{"compound": "wurtzite AlN", "system": "Sr atom occupying an Al lattice site (Sr_{Al}), charge +2, spin 3/2, about Cs symmetry, nucleus: Al with 4 N at 1.85 to 1.92 Å, 1.92 Å from the atom with the most spin, mean of 2 alike", "method": "DFT-HSE06", "remark": "the ground state is unsure", "²⁷Al C_Q [MHz]": 7.32, "asymmetry parameter η": 0.49, "Voronoi spin population of the atom [electrons]": -0.005, "s-orbital spin population in the atom's PAW sphere [electrons]": -0.003, "p-orbital spin population in the atom's PAW sphere [electrons]": -0.006, "N_d↑ − N_d↓ in the atom's PAW sphere [electrons]": 0.003}